Computed values

[DFT-r2SCAN] PdO2 (Fd-3m): energy of formation = -0.42 eV per atom
[DFT-r2SCAN] ordered RuGe0.75Si0.25 (R3): energy of formation = -0.35 eV per atom
[DFT-r2SCAN] antiperovskite InSc3N: energy of formation = -1.27 eV per atom
[r²SCAN+rVV10] Rb2Cu2TiSe4 (P42/mcm): energy of formation = -1.12 eV per atom
[DFT-PBEsol] RhTc3Y2 (P6_3/mmc): energy of formation = -0.33 eV per atom
[DFT-r2SCAN] AlV3H (P4_2/mnm): energy of formation = -0.25 eV per atom
[DFT-r2SCAN] KBaCu (P-3m1): energy of formation = -0.02 eV per atom
[DFT-r2SCAN] Be2Ge3O8 (C2/m): energy of formation = -2.15 eV per atom
[r²SCAN+rVV10] Nd3TlCs2Te6 (C2/m): energy of formation = -1.53 eV per atom
[DFT-r2SCAN] Ca3H3Cl (P4/nmm): energy of formation = -1.02 eV per atom
[r²SCAN+U] AuCuNa2O4 (P2/m): energy of formation = -1.02 eV per atom
[HSEsol] ordered TcGa0.5Al0.5Ge0.5Si0.5 (P4mm): energy of formation = -0.63 eV per atom